Compound & Space group & System & Functional & Remark & Result \\
\hline
Mo$_{2}$C (dimolybdenum carbide) & Pbcn & ζ-Fe2N-type structure, axes a < c < b, in shear on (010) along [100], other stresses relaxed & r2SCAN & past the first instability in r2SCAN & strain along the plane normal under 17.5% shear -0.2 %; strain along the plane normal under 21% shear -0.4 %; strain along the plane normal under 24.5% shear 0.0 %; strain along the plane normal under 28% shear 0.5 % \\
NiF2(110) & - & reaction Ni* + 2 F* + HI(g) → Ni vacancy + NiFI(g) + HF(g) at a top Ni atom (originally bonded to 5 F), 1.20 nm² cell & RPBE//r²SCAN+rVV10 & r2SCAN+rVV10 missed its lab check on which materials etch & overall reaction energy per atom removed 1.89 eV \\
InAlP$_{2}$ (P-4m2) containing 1.4×10²¹ Si atoms/cm³ in place of 12.5% of the Al atoms & - & ordered alloy, periodic array of neutral dopants, at the undoped r2SCAN lattice, site symmetry -42m & r2SCAN & not checked against measurements & average first-shell distance around silicon 2.306 Å; off-site displacement of the silicon atom 0.00 Å; ⟨d$_{NN}$⟩ of the replaced atom in the pure host 2.389 Å \\
N on O's site near the interface of Al2O3 on GaN(0001) & - & 2.7 Å into the amorphous Al2O3 from interface 1, the Ga face, (0001), of GaN against Al2O3, at a site bonded to 3 Al, Fermi level at the VBM of GaN, against N2 molecules and O2 molecules & r2SCAN & one site in one model; includes a wider rearrangement of the stack; not converged with the cell's size; not checked against measurements & formation energy of the defect with charge q = +1 5.41 eV \\